Simulation summary

With PBEsol, we obtain for trigonal C3 Ga2 N3 V8 [P-3m1] an energy of formation of -0.82 eV/atom.
Calculations on monoclinic Ba1 Ga2 Mg3 [C2/m] with HSE06 (remark: doubtful: it includes the strain energy of another functional's geometry) yield an energy of formation of -0.30 eV/atom.
Calculations on orthorhombic ordered Sc0.75Al0.25N [Pmmn] with vdW-DF-C09 (remark: doubtful: it includes the strain energy of another functional's geometry) yield an energy of formation of -2.18 eV/atom.
With r2SCAN, we obtain for monoclinic Cr1 I1 Se1 [P21/m] (remark: doubtful: it includes the strain energy of another functional's geometry) an energy of formation of -0.81 eV/atom.